Within HSE06 on r²SCAN geometries, an O atom (bonded to 3 In; 2.99 Å from the defect) at an O vacancy holding one H (charge -1; as H on metal; the missing O was bonded to 1 In, 1 Ga and 2 Zn; nearest metals Ga at 1.7 Å, Zn at 2.0 Å, Zn at 2.4 Å, In at 3.1 Å and Ga at 3.2 Å) in amorphous InGaZnO4 (remark: such values missed their lab check; a learned potential made the glass; it may ionize in a larger cell; metals trap two of the electrons, and in HSE06 such forms are almost never as stable as charge +1) is found to have a ¹⁷O quadrupole coupling C_Q (eQV_zz/h) of 5.61 MHz.